1. reaction CN* → C* + N* on N-terminated ε-TaN(10-11): rev-vdW-DF2 (remark: this method missed its lab check) E<sub>TS</sub> − E<sub>IS</sub>, with the adsorbed reactant as initial state 2.24 eV
2. NCO⁻ + SnCl<sub>3</sub> fragmentation channel in DEA to gaseous SnCl<sub>3</sub>(NCO): PBE0-D3(BJ)//ωB97X-D3(BJ) (remark: not checked against measurements) thermodynamic energy threshold E<sub>thr</sub> at 0 K -0.01 eV
3. Al substituted at the Ru position in non-crystalline Ru<sub>46</sub>W<sub>28</sub>N<sub>26</sub>, site-averaged: r²SCAN (remark: a learned potential made the glass) Bader partial charge of aluminum 2.05 e, Bader region volume of the Al atom 5.3 Å^3, on-site magnetic moment of Al 0.0 Bohr magnetons, first-neighbour distance of the Al atom 1.94 Å
4. intermediate in the gas-phase addition of HCHO to MoO<sub>2</sub>Cl<sub>2</sub> to form Mo(HCOO)(OH)Cl<sub>2</sub>, singlet, whose only reacting bonds are the old H-C and the new C-O: PW6B95-D3(BJ)//ωB97X-D3(BJ) (remark: not checked against measurements) enthalpy at 298 K with respect to the infinitely separated reactants 3.6 kJ/mol
5. Zn at the coincidence-lattice interface between Cu(111) and Si-terminated 3C-SiC(111), 1 solute per 0.72 nm², 13:9 surface unit cell match, twist angle 13.9°, SiC strain -1.4% and -1.4%: PBEsol (remark: the same calculation in r2SCAN missed its lab check; an idealized interface, with no sites tried inside the SiC; the conductor would break within itself first; includes a transfer of charge that parted faces wouldn't have) change in ideal work of separation per segregant atom, Rice-Wang thermodynamic model, segregant on the SiC fracture surface (negative if embrittling) -0.86 eV
6. GaN [#186], ordered alloy with aluminum at a site fraction x = 1/2 on the gallium sublattice, WZ structure, P3m1 GaAlN<sub>2</sub> cell, charge state q = 0, Al substituted on whole (0001) planes, tension ∥ [0001], other σ<sub>ij</sub> = 0: PBEsol true stress σ at a tensile strain of 1% 3.44 GPa, true stress σ at a tensile strain of 2.5% 8.61 GPa, true stress σ at a tensile strain of 5% 17.1 GPa, true stress σ at a tensile strain of 7.5% 24.7 GPa, true stress σ at a tensile strain of 10% 31.2 GPa, true stress σ at a tensile strain of 12.5% 35.7 GPa
7. bare Mo(110), Cl atom (in Cl3W; bonded to W, and to 2 Mo of the surface; Cl-W 2.44 Å, Cl-surface Mo 2.60 to 2.65 Å) of the adsorbed product of the step WCl4* → WCl3* + Cl* (earlier: WCl5 dissociates at its bond to Cl), coverage 0.89 per nm²: PBEsol ΔSCF on r2SCAN+rVV10 geometries (remark: its lab check passed, but had no case like this; the product may have lower forms) Cl 2p3/2 binding energy (referenced to the Fermi level, calibrated to one measured line) 199.75 eV
8. hydroxylated monoclinic ZrO2(-111), with 4.5 bridging OH per nm², reaction O-H* + MoO2Cl2 → O-MoO2Cl* + HCl at a full inhibitor layer of aniline (bound by aniline + OH* → C6H6N* + H2O; 2.3 per nm²), less one molecule per cell,, 1.33 nm² cell: r2SCAN+rVV10 (remark: not checked against measurements) ΔE<sub>rxn</sub> (separated reactants → separated products) -0.81 eV
9. N-covered Ir(111) at a coverage of 15.7 N atoms/nm², starting from the clean surface, cell area 0.76 nm²: rev-vdW-DF2//r2SCAN+rVV10 (remark: a rebuilt layer, which a real surface needn't reach; r2SCAN+rVV10 missed its lab check on level shifts) φ 6.04 eV, work function change upon surface modification 0.27 eV
10. gaseous CF3NF2⁻, doublet, much stretched, anion of: pentafluoromethylamine: ωB97X-D3(BJ) least positive fluorine partial atomic charge (Hirshfeld) -0.52 e, maximum Hirshfeld atomic charge q<sub>max</sub>(F) -0.11 e, Hirshfeld partial charge on carbon 0.17 e, Hirshfeld partial charge on nitrogen -0.18 e, minimum Hirshfeld spin population on any F atom 0.00, maximum Hirshfeld spin population ρ<sub>s</sub>(F) 0.34
11. gaseous AlMe2(OAc)⁻, doublet, anion of: (acetato)dimethylaluminium: ωB97X-D3(BJ) (remark: the ion is at best metastable) distance between the central Al atom and a coordinating C atom 1.992 Å, distance between the central Al atom and a coordinating O atom 1.821 Å, bond angle ∠(C–Al–C) 111 °, minimum bond angle θ(C–Al–O) 116 °, widest angle at aluminum between Al–C and Al–O bonds 117 °, bond angle ∠(O–Al–O) 76 °
12. aqueous half-reaction [MoOF4(HF)] + e⁻ ⇌ [MoF5(OH)]⁻: ωB97M-V/C-PCM//B3LYP-D4 with no outer waters and a literature proton hydration energy (remark: the same calculation in ωB97M-V/SMD missed its lab check) standard half-cell reduction potential versus SHE 1.16 V
13. gas-phase ion-pair formation e⁻ + CoCp(CO)(NH3) → CoCp(NH3)⁻ (as loosely held pieces) + CO⁺ + e⁻: PBE0-D3(BJ)//ωB97X-D3(BJ) (remark: not checked against measurements; the double hybrid and the other functionals disagree; a ground state's spin is unsure; a structure keeps a stray imaginary mode) thermodynamic energy threshold E<sub>thr</sub> at 0 K 15.69 eV
14. Hf<sub>0.5</sub>Zr<sub>0.5</sub>O<sub>2</sub> in the tetragonal P42/nmc structure with Ca replacing 3.12% of the cations, charge-balanced by vacancies on 1.56% of the O sites, in-plane lattice fixed to the polar phase's (001) plane at -2% biaxial strain, most stable orientation of this phase, one Zr<sub>16</sub>Hf<sub>15</sub>CaO<sub>63</sub> special quasirandom structure: r2SCAN+rVV10 effective coordination number (ECN) of Ca 6.7, mean bond length around Ca 2.312 Å, effective coordination number (ECN) of Hf 6.5, mean bond length around Hf 2.128 Å, effective coordination number (ECN) of Zr 6.6, mean bond length around Zr 2.147 Å
15. hexagonal Ti<sub>2</sub>CdC [#194], r2SCAN-relaxed structure: LAK specific Sharvin conductance, (0001) plane 0.195 ×10¹⁵ S/m², specific Sharvin conductance, (10-10) plane 0.642 ×10¹⁵ S/m², specific Sharvin conductance, (11-20) plane 0.622 ×10¹⁵ S/m², specific Sharvin conductance, (10-11) plane 0.633 ×10¹⁵ S/m²
16. gaseous GaH(NH2), name: amidohydridogallium: binary-encounter-Bethe (BEB) theory on Hartree-Fock orbitals with an ωB97M-V threshold (remark: not checked against measurements) maximum of the total ionization cross section σ<sub>ion</sub>(E) for electron collisions 6.20 Å², electron energy at the ionization cross section maximum 72 eV
17. adsorbed TiHF<sub>3</sub> + adsorbed H → adsorbed TiF<sub>3</sub> + adsorbed H<sub>2</sub> on Al-terminated Al<sub>3</sub>Ti(110): RPBE//rev-vdW-DF2 (remark: this method puts whole depositions too far uphill) energy change of the surface reaction, each species adsorbed on its own 0.51 eV
18. otherwise H-terminated Ge(110), reaction BH3(g) → BH2* + H* (dissociative adsorption) at two bonded surface atoms (bare Ge and bare Ge), surface supercell of 1.36 nm²: rev-vdW-DF2//r2SCAN+rVV10 (remark: r2SCAN+rVV10 missed its lab check on barriers) activation barrier from the start of the path 0.29 eV, transition state energy with respect to the isolated reactants -0.68 eV, reverse activation energy 0.35 eV
19. orthorhombic Ni<sub>5</sub>Al<sub>3</sub> [#65], DFT-r2SCAN optimised structure, c<sub>0</sub> < a<sub>0</sub> < b<sub>0</sub>: HSE06 + Boltzmann transport with a constant mean free path (remark: not checked against measurements) relative resistivity change in a transverse magnetic field (orbital effect, averaged over three axes, B times mean free path of 100 T nm) 1.4 %, relative resistivity change in a transverse magnetic field (orbital effect, averaged over three axes, B times mean free path of 1000 T nm) 32 %, three-axis-averaged longitudinal orbital magnetoresistance at Bλ = 100 T·nm 0.67 %, three-axis-averaged longitudinal orbital magnetoresistance at Bλ = 1000 T·nm 18 %
20. interfacial B in coherently matched Rh(111)/Ru(0001), interfacial solute density of one atom per 0.75 nm², 1:1 surface cells in coincidence at 0°, ruthenium layer strained by -0.6% and -0.6%: PBEsol (remark: not checked against measurements; an idealized interface, with no sites tried inside the Ru) E<sub>seg</sub>,min (from a bulk Rh interstitial site, negative if bound) -0.07 eV
21. amorphous SiO2 with 2.1 OSiMe3 and 2.1 OH per nm², surface Si atom (bonded to O and 2 C, and to O of the adsorbate; 1.3 Å below the adsorbate-free surface's top heavy atom) beside reacted acetic acid (turned into C3H7O2 (with CH3 from the slab, on Si)), adsorbed at an areal density of 0.69/nm²: r2SCAN on r2SCAN+rVV10 geometries (remark: one small patch, and a learned potential made the glass; the surface is metastable, as it has a lower form; other products may be lower) ground-state q<sub>Bader</sub>(Si) 3.01 e, Bader atomic charge q(Si) in the core-hole final state, hole charge counted 2.59 e
22. monoclinic (P21/c) ZrO2 with Gd on 12.5% of the cation sites, Ge on 6.25% of the cation sites and compensating vacancies on 3.12% of the O sites, stress-free, one quasi-random Zr26Gd4Ge2O62 cell: HSE06 on r2SCAN+rVV10 geometries (remark: not checked against measurements; the polar phase is strongly distorted) relative energy with respect to the ferroelectric Pca2_1 phase -14.4 meV per formula unit
23. single gas-phase pair of neutral As and Nb atoms, lowest electronic state found, relative to the separated-atom limit: scalar-relativistic PBE0 (remark: not checked against measurements) pair potential V(r) at r = 0.3 Å 8565.9 eV, pair potential V(r) at r = 0.35 Å 5765.1 eV, pair potential V(r) at r = 0.4 Å 3987.3 eV, pair potential V(r) at r = 0.45 Å 2870.3 eV, pair potential V(r) at r = 0.5 Å 2122.2 eV, pair potential V(r) at r = 0.6 Å 1121.9 eV
24. hydroxyl-covered monoclinic HfO<sub>2</sub>(-111) with OH densities of 2.3 nm⁻² (terminal) and 2.3 nm⁻² (bridging), surface O atom (bonded to 2 Hf, and to Hf of the adsorbate; 0.7 Å below the adsorbate-free surface's top heavy atom) beside the adsorbed product of the step O-H* + O-HfBr3* → (O)2HfBr2* + HBr (earlier: HfBr4 binds at O-H and loses Br as HBr), adsorbed at an areal density of 0.76/nm²: PBEsol ΔSCF on r2SCAN+rVV10 geometries (remark: its lab check passed, but had no case like this; the product may have lower forms) O 1s XPS binding energy referred to the vacuum level of the surface before adsorption and calibrated to a single measured peak 535.39 eV, oxygen 1s core-electron binding energy shift (ΔCEBE) from the same level in the substrate 0.04 eV